Calculated properties

ωB97M-V/SMD//B3LYP-D4 predicts that the reaction of H$_3$PO$_4$ with SiF$_2$-O in the SiF$_2$O(SiH$_2$O)$_3$ ring (cluster model of SiO$_2$) in aqueous solution, breaking the Si-O bond (plus 3 explicit H2O, etchant conc. 1 M, proceeding associatively) (remark: this method missed its lab check; a structure keeps a stray imaginary mode) has a Gibbs energy ΔG of transition state 2 (transfer of hydrogen) relative to the infinitely separated reactants at 25 °C of 56.7 kJ mol⁻¹.